Calculated properties

- amorphous Si3N4 with 4.3 NH2 and 4.3 NH per 100 Å² of surface, reaction Ru(tmm)(CO)3 → Ru(tmm)(CO)2* + CO (Ru(tmm)(CO)3 = tricarbonyl(trimethylenemethane)ruthenium) at a full inhibitor layer of benzotriazole (bound by benzotriazole + NH2* → C6H4N3* + NH3; 3.4 per nm²), at a gas pressure of 10 Pa, in a 1.16 nm² simulation cell: transition-state theory on HSE06-D3(BJ)//r²SCAN+rVV10 (remark: not checked against measurements; from a constrained structure, not a true saddle; its edge-sharing tetrahedra may be unusually reactive; one patch of a glass that a learned potential made; the final products' energy is unknown; the slab has a lower form; with estimated vibrations) log10(r_net / s⁻¹) per site at 150 °C, competing reactions neglected -38.6, log10(r_net / s⁻¹) per site at 250 °C, competing reactions neglected -31.3, log10(r_net / s⁻¹) per site at 350 °C, competing reactions neglected -26.3
- W(110) (clean surface), reaction MoCl5 → MoCl4* + Cl* at a full inhibitor layer of trichloro(propyl)silane (bound by Si(nPr)Cl3 → SiC3H7* + 3 Cl*; 1.3 per nm²), less one molecule per cell,, at a gas pressure of 10 Pa, in a 1.48 nm² simulation cell: transition-state theory on r²SCAN+rVV10 (remark: not checked against measurements; other bonds change too; the inhibitors move aside, over an unknown barrier; the product can fall back, so it assumes a further step that takes 1 s; with estimated vibrations) log10(r_net / s⁻¹) per site at 250 °C, competing reactions neglected 4.1, log10(r_net / s⁻¹) per site at 400 °C, competing reactions neglected 3.7, log10(r_net / s⁻¹) per site at 550 °C, competing reactions neglected 3.3